Computed values

| crystal | symmetry | case | functional | remark | result |
|---|---|---|---|---|---|
| hexagonal LiBiO$_{2}$ | P6$_{3}$/mmc | - | r²SCAN | - | harmonic mean of the directional hole effective masses 1.553 m_e; median optical transition energy 5.711 eV |
| trigonal Ga$_{3}$Al$_{3}$P$_{4}$As$_{2}$ | P3m1 | - | HLE17 | - | harmonic mean of the directional hole effective masses 0.308 m_e |
| triclinic C$_{9}$H$_{6}$AuClN$_{3}$PS$_{3}$ | P$\bar{1}$ | - | BLYP+D3(BJ) | doubtful: the result may owe much to the strain of another method's geometry | harmonic mean of the directional hole effective masses 4.088 m_e |
| SiCl3 | R-3 | +2.25% shear strain between [1-100] and [11-20] | HSE06+D3 | doubtful | harmonic mean of the directional hole effective masses 2.438 m_e |
| orthorhombic SrSnO$_{3}$ | Pnma | - | GGA-PBEsol | - | harmonic mean of the directional hole effective masses 1.973 m_e |
| In2GaAlP4 | R3m | - | r²SCAN | - | harmonic mean of the directional hole effective masses 0.254 m_e |
| Fe4Sb4Se3S | P1 | - | GGA-PBEsol | doubtful | harmonic mean of the directional hole effective masses 0.827 m_e |
| Ba2SrMgS4 | P2/m | - | GLLB-SC | - | harmonic mean of the directional hole effective masses 0.679 m_e |
| hexagonal BaHOBr | P6$_{3}$mc | - | MGGAC | doubtful | harmonic mean of the directional hole effective masses 3.971 m_e |
| cubic SnS$_{2}$ | Fd$\bar{3}$m | at 2 GPa | GLLB-SC | - | harmonic mean of the directional hole effective masses 0.848 m_e |
| HgInBr4 | P-1 | - | r2SCAN+D3(BJ) | - | harmonic mean of the directional hole effective masses 1.250 m_e |
| tetragonal MgB$_{2}$GeN$_{4}$ | I$\bar{4}$2m | - | mBJ | - | harmonic mean of the directional hole effective masses 0.818 m_e |
| C2F4 | P21/c | at 2 GPa | HSE06+D3 | doubtful | harmonic mean of the directional hole effective masses 4.233 m_e |
| BaRa2In3Si3H3 | R3 | - | rMS-RPBEl | - | harmonic mean of the directional hole effective masses 0.105 m_e |
| monoclinic Sn$_{2}$Ta$_{2}$O$_{7}$ | C2/m | +2% biaxial strain parallel to (001) | GGA-PBEsol | - | harmonic mean of the directional hole effective masses 0.888 m_e; E(ε) − E(0) 5.265 meV per atom; mean in-plane stress σ$_{∥}$ (positive = tensile) 3.191 GPa |
| hexagonal ZnSnSSe | P6$_{3}$mc | -1% biaxial strain parallel to (0001) | GLLB-SC | - | harmonic mean of the directional hole effective masses 0.643 m_e |